First-principles data

Calculations on Cu1 Mg1 P1 (space group Pnma, orthorhombic) with r2SCAN+rVV10 yield a hole mass in the heaviest direction of 2.97 mₑ, a holes' distance to the next band at their edge of 0.17 eV, an electrons' least distance to the next band, among the states near their edge of 0.86 eV, a holes' least distance to the next band, among the states near their edge of 0.09 eV, a distance from the electrons' edge to the other spin's of 0.00 eV and a distance from the holes' edge to the other spin's of 0.00 eV. With RPBE against the same mixture, we obtain for KV3Sb5 (potassium vanadium antimonide) (space group P6/mmm, hexagonal) (compare: mixture) an energy in RPBE above the mixture of its competing phases of -70 meV per atom. With r2SCAN+U, we obtain for Co1 K1 Ni2 O6 (space group P-31m, trigonal) (temperature: 300) a free path beyond which half of the heat is carried at 300 K by the Boltzmann equation in r2SCAN+U of 41.0 nm. With a fit to the RPA's screening (on r2SCAN's bands), we obtain for Sr2BiTaO6 (space group P21/c) an inverse range of the screening of 1.35 Å⁻¹. In experiments on CuGaTe2 (I-42d), the band gap is 1.24 eV (300 K, p-type). Calculations on chalcopyrite copper gallium telluride (space group I-42d, tetragonal) with HSE06 yield a calculated band gap of 1.39 eV. Calculations on Cu1 K2 Li1 Si4 (space group Ama2, orthorhombic) with r²SCAN yield a net moment of 0.00 μB/atom. With Boltzmann equation in PET-MAD, on a structure that the potential relaxed and DFT didn't, we obtain for Sr2GeO4 (strontium orthogermanate) (space group P21/c, monoclinic) (temperature: 300) a share of the lattice thermal conductivity that is tunnelling between modes at 300 K by the Boltzmann equation in a learned potential of 23 %, a share of the heat-carrying phonons' scattering that is by four-phonon collisions at 300 K by the Boltzmann equation in a learned potential of 10 %, a free path beyond which half of the heat is carried at 300 K by the Boltzmann equation in a learned potential of 12.0 nm, a lattice thermal conductivity along a at 300 K by the Boltzmann equation in a learned potential of 1.94 W/(m K), a lattice thermal conductivity along b at 300 K by the Boltzmann equation in a learned potential of 2.40 W/(m K) and a lattice thermal conductivity along c at 300 K by the Boltzmann equation in a learned potential of 1.58 W/(m K). With r²SCAN, we obtain for Au4 Hg1 Tl2 (space group R-3m, rhombohedral) a volume of 22.7 Å³/atom.